* a free-standing (100) film of 6 cation layers cut from polar orthorhombic (Pca21) ZrO2, polar axis c, with 2 × (O replaced by NH) on each face per 26 Å² cell: LDA on r2SCAN+rVV10 geometries (remark: not checked against measurements; sensitive to the arrangement of H) absolute difference in E_vac between the top and bottom surfaces 0.00 eV
* isolated slab with 6 metal-atom layers built from bulk ferroelectric Pca21 Hf0.5Zr0.5O2 in the (010) orientation, polar axis c, Hf and Zr in alternate planes, with 1 HF taken up on each face per 27 Å² cell: r2SCAN+rVV10 (remark: not checked against measurements; sensitive to the arrangement of H) absolute difference in E_vac between the top and bottom surfaces 0.00 eV, ionisation energy change ΔIE from the bare film (bulk band-edge reference, two-face average) 0.58 eV
* free-standing (111) slab of monoclinic (P21/c) HfO2 with 2 cation layers, with 4 H2O taken up on each face per 49 Å² cell: r2SCAN+rVV10 (remark: not checked against measurements; sensitive to the arrangement of H) absolute difference in E_vac between the top and bottom surfaces 0.01 eV, ionisation energy change ΔIE from the bare film (bulk band-edge reference, two-face average) -0.94 eV